DFT results

Crystal  Space group  System  Functional  Remark  Result
rubidium–antimony neutral-atom pair in isolation  -  lowest electronic state found, relative to the separated-atom limit  scalar-relativistic Hartree-Fock  not checked against measurements  interaction energy (0.7 Å apart) 967.6 eV; interaction energy (0.8 Å apart) 589.3 eV; interaction energy (0.9 Å apart) 368.6 eV; interaction energy (1 Å apart) 240.7 eV; interaction energy (1.1 Å apart) 163.0 eV; interaction energy (1.2 Å apart) 113.1 eV
bare TiN(100)  -  reaction ethanedithiol → C2H5S2* + H* (by S-H scission, with the H going to the surface's N; ethanedithiol = 1,2-ethanedithiol), 1.16 nm² cell, gas at 10 Pa  transition-state theory on rev-vdW-DF2//r2SCAN+rVV10  this method missed its lab check on sticking probabilities; its electronic state is in doubt; the product can fall back, so it assumes a further step that takes 1 s  log10 of the net rate per site in s⁻¹, ignoring competing reactions (150 °C) 0.6; log10 of the net rate per site in s⁻¹, ignoring competing reactions (250 °C) -2.1; log10 of the net rate per site in s⁻¹, ignoring competing reactions (350 °C) -3.9; log10 of the net rate per site in s⁻¹, ignoring competing reactions (450 °C) -5.3
the aqueous equilibrium [Co(H2O)6]²⁺ + NH2OH ⇌ [Co(NH2OH)(H2O)5]²⁺ + H2O  -  ligand, in any protonation state: hydroxylamine  ωB97M-V/SMD//B3LYP-D4 with 12 explicit outer waters  this method missed its lab check; the method's mean absolute error on like measurements is 1.8 log units  log10 of the binding constant at 25 °C 3.8; standard Gibbs energy of reaction at 25 °C -21.7 kJ/mol
wurtzite AlN with Y on 8.33% of the cation sites  -  (0001) film at +1% biaxial strain, one quasi-random Al44Y4N48 cell, single domain  DFT (PBEsol)  the same calculation in r2SCAN+rVV10 missed its lab check  piezoelectric constant d33,f of a clamped film (along its normal) 7.24 pm/V
clean NiAl(110)  -  Cl atom (bonded to Si) of intact adsorbed SiH3Cl, coverage = 1.08/nm2  r2SCAN+rVV10  partly dissociated, with a bond stretched by over 18%; at best metastable, as a reacted form is lower  bond length Cl-Si 2.10 Å; height above the adsorbate-free surface's top heavy atom 3.0 Å
bare Si(100), with buckled dimers (p(2×2))  -  O atom (bonded to C; 4.2 Å above the adsorbate-free surface's top heavy atom; one of 3 alike) of intact adsorbed Mo(CO)6, coverage 0.85 per nm²  PBEsol ΔSCF on r2SCAN+rVV10 geometries  its lab check passed, but had no case like this; at best metastable, as a reacted form is lower; less sure, as electrons probably drifted into a level that the hole pulls down  core-level O 1s binding energy (from the vacuum level of the adsorbate-free surface, calibrated to one measured line) 538.54 eV
As vacancy close to the interface between Al2O3 and the cation-terminated (001) surface of In0.5Ga0.5As  -  in In0.5Ga0.5As, 1.9 Å from Al2O3/In0.5Ga0.5As interface 2, lower cation-terminated In0.5Ga0.5As(001) face, site coordinated by 2 Ga and 2 In  hybrid DFT (HSE06)  one site in one model; one charge is only metastable; includes a wider rearrangement of the stack; this method missed its lab check  transition level above valence band of In0.5Ga0.5As (-1/-2) 1.68 eV; transition level below conduction band of In0.5Ga0.5As (-1/-2) -1.16 eV; transition level above valence band of amorphous Al2O3 (-1/-2) 3.60 eV; transition level below conduction band of amorphous Al2O3 (-1/-2) 1.84 eV
cristobalite-like GeSe2  I-42d  Fe on Ge's site  r2SCAN+rVV10 with HSE06 band edges  less sure for a partly filled d or f shell; this method missed its lab check  transition level above valence band (+1/0) 0.15 eV; transition level below conduction band (+1/0) 2.23 eV; transition level above valence band (0/-1) 0.73 eV; transition level below conduction band (0/-1) 1.64 eV; transition level above valence band (-1/-2) 1.95 eV; transition level below conduction band (-1/-2) 0.43 eV